Formula & Space group & Functional & Formation energy [eV/atom] \\
\hline
Zr2AuAl3 & R-3m & SOGGA11 & -0.66 \\
Al2LaSi2 & P4/mmm & r²SCAN & -0.42 \\
KCdCO3H & P-6m2 & DFT-LDA & -1.38 \\
Ta3NbN4 & Imm2 & GGA-PBEsol & -1.37 \\